Task: estimate the LDA result for B2 CoTi (Pm-3m).
Answer: density of states N(E) averaged over approximately EF ± 0.2 eV 1.325 states/eV per atom, Fermi velocity averaged over the Fermi surface 3.258 10⁵ m/s and largest atomic spin magnetic moment 0.000 μ_B

Q: What does AM05 give for Sn2ZrAg2Sr (R3m) ((0001)-plane biaxial strain: -0.8%)?
A: The density of states N(E) averaged over approximately EF ± 0.2 eV is 0.199 states/eV per atom, the strain-induced change in total energy is 1.290 meV atom⁻¹ and the mean in-plane stress (negative in compression) is -1.032 GPa.

Task: estimate the r²SCAN+rVV10 result for In3NSb2 (Immm).
Answer: density of states N(E) averaged over approximately EF ± 0.2 eV 0.325 states/eV per atom

Task: estimate the PW91 result for rutile VO2.
Answer: density of states N(E) averaged over approximately EF ± 0.2 eV 0.512 states/eV per atom, spin polarisation near the Fermi level 96.53 % and largest atomic spin magnetic moment 0.944 μ_B

Task: estimate the LDA result for NiCoGeSi (P21) (uniaxially strained by -2.4% along [100]).
Answer: density of states N(E) averaged over approximately EF ± 0.2 eV 0.479 states/eV per atom

Task: estimate the PBE result for Ni3CoGe4 (Pm) ((001)-plane biaxial strain: -3.6%).
Answer: density of states N(E) averaged over approximately EF ± 0.2 eV 0.336 states/eV per atom

Task: estimate the PBE result for Sn2CuLi (P-3m1).
Answer: density of states N(E) averaged over approximately EF ± 0.2 eV 0.346 states/eV per atom and Fermi velocity averaged over the Fermi surface 9.201 10⁵ m/s

Task: estimate the PBEsol result for Hg3PbSeTe3 (P4/mmm) (pressure: 1.5 GPa) (remark: doubtful).
Answer: density of states N(E) averaged over approximately EF ± 0.2 eV 0.455 states/eV per atom

Q: What does PBEsol give for BiInAuCo (Pmn21) (+3% shear, axes [001] and [010])?
A: The density of states N(E) averaged over approximately EF ± 0.2 eV is 0.612 states/eV per atom, the strain-induced change in total energy is 1.776 meV atom⁻¹ and the shear component of the stress tensor is 0.971 GPa.

Q: What does PBE give for ordered Co2Ge0.5Si0.5 (P-6m2) (pressure: 2.5 GPa)?
A: The density of states N(E) averaged over approximately EF ± 0.2 eV is 0.952 states/eV per atom.

Q: What does WC give for AlMo2 (Fm-3m)?
A: The density of states N(E) averaged over approximately EF ± 0.2 eV is 1.228 states/eV per atom and the Fermi velocity averaged over the Fermi surface is 3.446 10⁵ m/s.

Task: estimate the r²SCAN+rVV10 result for RbLi4La (P6/mmm).
Answer: density of states N(E) averaged over approximately EF ± 0.2 eV 0.790 states/eV per atom